Computed values

LDA on r2SCAN+rVV10 geometries predicts that a polar Pca2_1 Hf₀.₅Zr₀.₅O₂(001) slab between the Ti faces of two TiN(111) electrodes shorted together (8 cation planes thick, ordered alloy, rock-salt TiN strained to fit the film, abrupt single-domain model, polarization counted from cubic fluorite, with Ti in place of all the outermost cations at its top interface) (remark: not checked against measurements; sensitive to spin; electrons in the film probably pin an interface's barrier; such voltages were far off in lab checks, mostly with the wrong sign) has a (φn^top − φn^bottom)/e at zero displacement field of 0.37 V.

LDA on r2SCAN+rVV10 geometries gives a shorted metal-ferroelectric-metal structure of Pca2_1 Hf₀.₅Zr₀.₅O₂(001) with Mo(110) as top and bottom electrodes (8 cation planes thick, ordered alloy, bcc Mo strained to fit the film, abrupt single-domain model, polarization counted from cubic fluorite, with 1/2 F added for each outermost cation at its top interface) (remark: not checked against measurements; such voltages were far off in lab checks, mostly with the wrong sign) a (φn^top − φn^bottom)/e at zero displacement field of 0.01 V.

TASK on r2SCAN+rVV10 geometries gives a shorted capacitor of polar (Pca21) Hf0.5Zr0.5O2 (111) between Pt(111) electrodes (6 cation planes thick, ordered alloy, fcc Pt strained to fit the film, abrupt single-domain model, polarization counted from cubic fluorite, with Si in place of all the outermost cations at its top interface) (remark: not checked against measurements; an electrode reconstructed; rough, as the potential in the film isn't linear; such voltages were far off in lab checks, mostly with the wrong sign) a (φn^top − φn^bottom)/e at zero displacement field of 0.66 V.

LDA on r2SCAN+rVV10 geometries gives a shorted capacitor of wurtzite Al0.67Sc0.33N (0001) between Mo(110) electrodes (8 cation planes thick, ordered alloy with zigzag chains of the rarer cation, bcc Mo strained to fit the film, abrupt single-domain model, with W in place of the metal of the electrode's first plane at its top interface) (remark: not checked against measurements; such voltages were far off in lab checks, mostly with the wrong sign) a (φn^top − φn^bottom)/e at zero displacement field of -0.01 V.